| formula | case | method | remark | ⁶⁹Ga isotropic hyperfine coupling [MHz] | ⁶⁹Ga anisotropic hyperfine parameter b (A∥ = a + 2b) [MHz] |
|---|---|---|---|---|---|
| GaN (gallium nitride) | As–Mg defect pair (As_N–Mg_Ga), charge 0, spin 1/2, about C3v symmetry, nucleus: Ga with 4 N at 1.93 to 2.00 Å, 4.88 Å from the atom with the most spin, mean of 3 alike | r²SCAN on HSE06 geometries | the isotropic part lacks core polarization; in a test radical the isotropic part was over 25% off the all-electron value | -4.18 | 3.27 |